r2SCAN + a Boltzmann size-effect model gives Pd3Be (space group Cmcm, no. 63) ((011) single crystal, in-plane transport perpendicular to [100], fully diffuse surface scattering (p = 0)) (remark: not checked against measurements; its bulk resistivity comes from a calculation that missed its lab check) a resistivity of a 5 nm wide square wire at 295 K of 35.3 uOhm cm, a resistivity of a 10 nm wide square wire at 295 K of 20.5 uOhm cm and a resistivity of a 20 nm wide square wire at 295 K of 13.1 uOhm cm. r2SCAN + a Boltzmann size-effect model predicts that Ta3B4 (space group Immm, no. 71) ((011) single crystal, in-plane transport perpendicular to [100], fully diffuse surface scattering (p = 0)) (remark: not checked against measurements; its bulk resistivity comes from a calculation that missed its lab check) has a resistivity of a 5 nm wide square wire at 295 K of 35.8 uOhm cm, a resistivity of a 10 nm wide square wire at 295 K of 23.3 uOhm cm and a resistivity of a 20 nm wide square wire at 295 K of 17.0 uOhm cm.